Computed values

r2SCAN+rVV10 on rescaled rev-vdW-DF2 geometries run on single iodine solute atom on a substitutional site 4.1 Å below the (111) surface of copper (remark: the same calculation in rev-vdW-DF2 missed its lab check on pure metals) finished: energy to replace one copper atom with iodine, referred to gaseous HI less half a molecule of H2 and to solid copper = 2.90 eV
BEEF-vdW on rescaled rev-vdW-DF2 geometries run on one P-for-Si substitution 4.5 Å deep in CoSi2(111) with Si termination (remark: the same calculation in rev-vdW-DF2 missed its lab check on pure metals; the thin clean slab is slightly more stable with its upper planes slid) finished: P-on-Si defect formation energy E_f (chemical potentials: gas-phase PH3 − 3/2 H2 for P, elemental solid for Si) = -0.05 eV, ΔE_seg (this site minus the equivalent site at 6.1 Å depth) = 0.01 eV
rev-vdW-DF2 run on Cl substituting for one Mo atom at a depth of 4.1 Å in Si-terminated Mo3Si(110) (remark: this method missed its lab check on pure metals) finished: energy to replace one molybdenum atom with chlorine, referred to gaseous HCl less half a molecule of H2 and to solid molybdenum = 4.09 eV
RPBE on rescaled rev-vdW-DF2 geometries run on stepped Rh(211) with one Rh atom at a depth of 0.7 Å replaced by S, S displaced from the lattice site after relaxation (remark: the same calculation in rev-vdW-DF2 missed its lab check on pure metals; metastable, as a structure with a displaced host atom lies over 1 eV lower) finished: substitutional formation energy E_f (μ_S from gaseous H2S minus H2, μ_Rh from bulk solid Rh) = -0.47 eV
r²SCAN run on magnesium in place of an tungsten atom in amorphous W2N, mean across local environments, one per site (remark: not checked against measurements; a learned potential made the glass) finished: substitutional defect formation energy (bulk Mg and bulk W reservoirs) = 0.50 eV
PBEsol on r2SCAN geometries run on indium in place of an tantalum atom in amorphous TaN, mean across local environments, one per site (remark: not checked against measurements; a learned potential made the glass) finished: substitutional defect formation energy (bulk In and bulk Ta reservoirs) = 3.49 eV
BEEF-vdW on rescaled rev-vdW-DF2 geometries run on F in place of one Mo atom 4.6 Å below the Mo/Si-terminated tetragonal MoSi2(110) surface, F relaxes off the site (remark: the same calculation in rev-vdW-DF2 missed its lab check on pure metals) finished: energy to replace one molybdenum atom with fluorine, referred to gaseous HF less half a molecule of H2 and to solid molybdenum = 4.72 eV
BEEF-vdW on rescaled rev-vdW-DF2 geometries run on single phosphorus solute atom on a substitutional site 2.4 Å below the (111) surface of aluminum (remark: the same calculation in rev-vdW-DF2 missed its lab check on pure metals) finished: P-on-Al defect formation energy E_f (chemical potentials: gas-phase PH3 − 3/2 H2 for P, elemental solid for Al) = 0.35 eV, ΔE_seg (this site minus the equivalent site at 4.7 Å depth) = -0.02 eV
r2SCAN+rVV10 on rescaled rev-vdW-DF2 geometries run on single silver solute atom on a substitutional site 4.6 Å below the (10-10) surface of ruthenium (remark: the same calculation in rev-vdW-DF2 missed its lab check on pure metals) finished: substitution energy of Ag for Ru relative to bulk Ag and bulk Ru = 1.81 eV
rev-vdW-DF2 run on In in place of one Al atom in the top plane of the Al-terminated RuAl(100) surface (remark: this method missed its lab check on pure metals) finished: In-on-Al defect formation energy E_f (chemical potentials: gas-phase InH3 − 3/2 H2 for In, elemental solid for Al) = -1.32 eV, ΔE_seg (this site minus the equivalent site at 5.8 Å depth) = -1.29 eV
RPBE on rescaled rev-vdW-DF2 geometries run on single tungsten solute atom on a substitutional site 2.5 Å below the (111) surface of molybdenum (remark: the same calculation in rev-vdW-DF2 missed its lab check on pure metals) finished: substitution energy of W for Mo relative to bulk W and bulk Mo = 0.03 eV, ΔE_seg (this site minus the equivalent site at 5.2 Å depth) = 0.01 eV
RPBE on rescaled rev-vdW-DF2 geometries run on Hf_W in WSi2(112) (tetragonal, Si-terminated, site depth 1.2 Å) (remark: the same calculation in rev-vdW-DF2 missed its lab check on pure metals) finished: substitution energy of Hf for W relative to bulk Hf and bulk W = -0.16 eV, ΔE_seg (this site minus the equivalent site at 5.1 Å depth) = -0.56 eV
RPBE on rescaled rev-vdW-DF2 geometries run on Pt_Al in Al3Ti(110) (Al-terminated, top-plane site) (remark: the same calculation in rev-vdW-DF2 missed its lab check on pure metals) finished: substitution energy of Pt for Al relative to bulk Pt and bulk Al = -0.94 eV, ΔE_seg (this site minus the equivalent site at 5.4 Å depth) = -0.10 eV
BEEF-vdW on rescaled rev-vdW-DF2 geometries run on single Cl-for-Si substitution 0.6 Å under the mixed Co–Si termination of CoSi(100), Cl displaced from the lattice site after relaxation (remark: the same calculation in rev-vdW-DF2 missed its lab check on pure metals; the clean slab may be magnetic) finished: energy to replace one silicon atom with chlorine, referred to gaseous HCl less half a molecule of H2 and to solid silicon = 1.30 eV
BEEF-vdW on rescaled rev-vdW-DF2 geometries run on rhodium incorporated at one Al lattice site 4.7 Å beneath the Al-terminated (001) surface of CuAl2 (θ) (remark: the same calculation in rev-vdW-DF2 missed its lab check on pure metals) finished: substitution energy of Rh for Al relative to bulk Rh and bulk Al = -0.93 eV
r2SCAN+rVV10 on rescaled rev-vdW-DF2 geometries run on one Sn-for-Si substitution 1.4 Å deep in NiSi2(111) with Si termination (remark: the same calculation in rev-vdW-DF2 missed its lab check on pure metals; metastable, as the impurity lies lower away from the site) finished: substitution energy E_sub (Sn from solid α-Sn, Si to solid Si) = 1.60 eV, ΔE_seg (this site minus the equivalent site at 4.6 Å depth) = 0.20 eV
BEEF-vdW on rescaled rev-vdW-DF2 geometries run on one Cl-for-Sc substitution 4.8 Å deep in ScSi(010) with Sc termination, axes c < a < b, Cl relaxes off the site (remark: the same calculation in rev-vdW-DF2 missed its lab check on pure metals; metastable, as a structure with a displaced host atom lies over 1 eV lower) finished: energy to replace one scandium atom with chlorine, referred to gaseous HCl less half a molecule of H2 and to solid scandium = 3.79 eV
RPBE on rescaled rev-vdW-DF2 geometries run on Al in place of one Ir atom 1.8 Å below the Ir(100) surface (remark: the same calculation in rev-vdW-DF2 missed its lab check on pure metals; the real surface reconstructs, unlike this one) finished: substitution energy of Al for Ir relative to bulk Al and bulk Ir = -1.54 eV, ΔE_seg (this site minus the equivalent site at 3.8 Å depth) = -0.22 eV
RPBE on rescaled rev-vdW-DF2 geometries run on Mg in place of one Nb atom 2.2 Å below the Nb(110) surface (remark: the same calculation in rev-vdW-DF2 missed its lab check on pure metals) finished: substitution energy of Mg for Nb relative to bulk Mg and bulk Nb = 1.07 eV, ΔE_seg (this site minus the equivalent site at 4.6 Å depth) = 0.29 eV
rev-vdW-DF2 run on single P-for-Ti substitution 0.4 Å under the mixed Si–Ti termination of TiSi(210), axes b < c < a (remark: this method missed its lab check on pure metals) finished: P-on-Ti defect formation energy E_f (chemical potentials: gas-phase PH3 − 3/2 H2 for P, elemental solid for Ti) = 1.44 eV, ΔE_seg (this site minus the equivalent site at 5.1 Å depth) = -1.73 eV
BEEF-vdW on rescaled rev-vdW-DF2 geometries run on Si-terminated C49-TiSi2(021) with one Ti atom 4.5 Å below the surface replaced by O, axes a < c < b, O relaxes off the site (remark: the same calculation in rev-vdW-DF2 missed its lab check on pure metals; the real surface would probably be partly covered by its own adatoms) finished: substitutional formation energy E_f (μ_O from gaseous H2O minus H2, μ_Ti from bulk solid Ti) = 3.62 eV
RPBE on rescaled rev-vdW-DF2 geometries run on Ni in place of one Si atom 0.3 Å below the Ni/Si-terminated NiSi(111) surface, lattice constants ordered b < a < c, nickel displaced from the site upon relaxation (remark: the same calculation in rev-vdW-DF2 missed its lab check on pure metals) finished: energy of substituting an atom from ferromagnetic solid nickel for silicon, with the removed atom going to solid silicon = 0.76 eV, ΔE_seg (this site minus the equivalent site at 4.9 Å depth) = -0.56 eV
r2SCAN+rVV10 on rescaled rev-vdW-DF2 geometries run on Ag in place of one W atom 2.2 Å below the W(110) surface (remark: the same calculation in rev-vdW-DF2 missed its lab check on pure metals) finished: substitution energy of Ag for W relative to bulk Ag and bulk W = 2.62 eV, ΔE_seg (this site minus the equivalent site at 4.4 Å depth) = -0.01 eV
rev-vdW-DF2 run on tin substituted for one aluminum atom 5.5 Å beneath the aluminum-terminated (110) surface of gamma TiAl, 4-atom cell indexing (remark: this method missed its lab check on pure metals) finished: substitution energy E_sub (Sn from solid α-Sn, Al to solid Al) = 0.25 eV